Simulation summary

r2SCAN+SOC predicts that Lu5Ge3C (space group P63/mcm) has a density of states N(E) averaged over approximately E_F ± 0.4 eV of 0.452 states/eV per atom. HSE06 gives monoclinic YCuAs2 (space group C2/m, #12) a density of states N(E) averaged over approximately E_F ± 0.4 eV of 0.129 states/eV per atom.